Ru4FeAl3 in P4/mmm, -1.5% [001] uniaxial strain by DFT-PBEsol -> average DOS within approximately ±0.4 eV of the Fermi level 0.658 states/eV per atom, largest atomic spin magnetic moment 2.440 μB, elastic strain energy 2.516 meV per atom, applied uniaxial stress (σ > 0 for tension) -3.934 GPa
SbCl5 in P21/c, at p = 4 GPa by vdW-DF-cx -> m_e* 2.06 mₑ
AlIn in Pmmn by DFT-HSE06 (remark: doubtful: the k-mesh, or the interpolation on it, may be too coarse) -> average DOS within approximately ±0.4 eV of the Fermi level 0.425 states/eV per atom
W5Al2C3 in R-3m, at p = 5 GPa by DFT-r2SCAN -> average DOS within approximately ±0.2 eV of the Fermi level 0.599 states/eV per atom
As2S2Se in R-3m, +1.5% (0001) biaxial strain, out-of-plane dimension fixed by DFT (LDA) -> m_h* (harmonic average over directions) 0.637 mₑ
CaC2 in P-1 by PET-OMAD-S (machine-learned potential) -> lowest Γ-point phonon frequency excluding acoustic modes (imaginary reported as negative) 231.8 cm⁻¹
Mg2SeS in Pmc21 by GW (G0W0@PBEsol) -> calculated E_gap 4.46 eV
La4MoSbSe2 in P2/m by DFT-HSE06 -> net magnetization 0.14 Bohr magnetons per atom
CdZn3S3Te in R3m by DFT-PBEsol -> m_h* (harmonic average over directions) 0.299 mₑ
SnGeO4 in Cmmm, -2.4% biaxial strain in the (100) plane by DFT-r2SCAN -> atomic volume 10.3 Å^3/atom
Cs2NaIrCl6 in Fm-3m, in the Cs2AgIrCl6 lattice by DFT-HSE06 -> mean nearest-neighbour distance 2.659 angstrom, avg. NN distance at the Na site (6 neighbors) 2.791 angstrom
Pd2MnGa in Fm-3m, at p = 5 GPa by DFT-r2SCAN -> atomic volume 14.2 Å^3/atom
Bi2TeO6 in Cmce by DFT-PBEsol -> median of the energy distribution of optical transitions 6.430 eV
Rb2Li2HfTe4 in C2/m by DFT-r2SCAN -> avg. NN distance at the Li site (6 neighbors) 2.849 angstrom
Sn3ZnO4 in Amm2 by r2SCAN+rVV10 -> unit-cell parameter a 3.872 angstrom, lattice parameter b 7.416 angstrom, c lattice constant 9.506 angstrom, crystal density 5.908 g/cc, mean nearest-neighbour distance 2.089 angstrom
VPt3S3Se5 in P3m1 by rVV10 -> lowest Γ-point phonon frequency excluding acoustic modes (imaginary reported as negative) 21.05 cm⁻¹
CoCuAuNi2 in P4mm by HISS -> net magnetization 0.75 Bohr magnetons per atom
Ti4Ir2Co4NiPtAl4 in I-42m, +1% [001] uniaxial strain by DFT-r2SCAN -> average transverse strain -0.335 %
Ba3WO6 in Fm-3m, at p = 10 GPa by DFT-HSE06 -> calculated smallest valence-to-conduction band gap at the same k-point 4.161 eV, m_h* (harmonic average over directions) 0.714 mₑ
La2AlSi in Amm2, biaxially strained by -1.5% in the (010) plane by DFT-r2SCAN -> unit-cell parameter a 6.848 angstrom, lattice parameter b 4.705 angstrom, c lattice constant 13.38 angstrom, crystal density 5.127 g/cc, mean nearest-neighbour distance 2.873 angstrom, shortest Al nearest-neighbour distance 2.602 angstrom
UNi5Si3 in P4/mmm by DFT-PBEsol (remark: doubtful) -> average DOS within approximately ±0.2 eV of the Fermi level 1.359 states/eV per atom, largest atomic spin magnetic moment 1.785 μB
PbNbNO2 in P4/mmm, at p = 6 GPa by WC -> calculated E_gap 0.00 eV
alpha-MnSO4, biaxially strained by -2.4% in the (001) plane by HSEsol -> net magnetization 0.83 Bohr magnetons per atom
Nb2RuAl3 in P63/mmc by WC -> average DOS within approximately ±0.4 eV of the Fermi level 0.657 states/eV per atom